DFT results

Formula	Symmetry	System	Theory	Remark	Result	measured
In4NAs3	Pmm2	+2% biaxial strain in the (010) plane	CHGNet 0.3.0 (machine-learned potential)	-	total energy per atom referenced to zero strain 2.486 meV/atom; mean in-plane stress (negative in compression) 0.785 GPa	-
Li4SrSe2Br2	P4/mmm, tetragonal	-	PBEsol	-	theoretical density 3.205 g cm⁻³; average nearest-neighbour interatomic distance 2.609 Å; unit-cell edge length a 4.489 Å; unit-cell edge length c 11.13 Å; average first-shell bond length around the Br site 2.935 Å	-
cubic magnesium silicide	-	-	r²SCAN	-	calculated smallest valence-to-conduction band gap at the same k-point 2.491 eV	smallest direct gap 2.1 eV (fluorite, Γ15 to Γ1 transition, from optical spectra)
TaVS5 (tantalum vanadium sulfide)	I4mm, tetragonal	at 4 GPa	vdW-DF-C09	doubtful: it relaxed to a cell whose proportions differ from the given one's by over 8%	density of states within about 0.2 eV of the Fermi energy 0.522 states/eV per atom	-
Ce-Au-Cd-Cu compound Ce4AuCdCu2	Pmmm, orthorhombic	-	PET-OMat-S (machine-learned potential)	-	bulk modulus 65 GPa	-
niningerite (magnesium sulfide)	-	-	PBEsol	-	ε_s 14.6	static permittivity 11 (rock salt)
Ti2AlGaO6 (titanium aluminum gallium oxide)	R3, rhombohedral	+1.5% biaxial strain in the (0001) plane	PBEsol	-	unit-cell edge length a 5.099 Å; unit-cell edge length c 13.32 Å; theoretical density 4.790 g cm⁻³; average nearest-neighbour interatomic distance 1.929 Å; shortest center-to-vertex distance in the O coordination polyhedron 1.886 Å; longest O bond length in the first coordination shell 2.187 Å	-
BST50	I4mm, tetragonal	+4.5% uniaxial strain along [100], other dimensions held	PBEsol	without LO-TO splitting	highest-frequency Γ mode without LO–TO splitting 752 cm-1	-